Computed values

When O at the Ru(0001)/TiN(001) coincidence interface (solute coverage 1 atom per 1.01 nm², 16:11 coincidence cell, 4.3° rotation, TiN strained 3.1% and -0.2%) is calculated with r²SCAN (remark: not checked against measurements; an idealized interface, with no sites tried inside the TiN), the E_seg^FS, interstitial solute from bulk Ru to the Ru fracture surface (negative = bound) is -4.34 eV.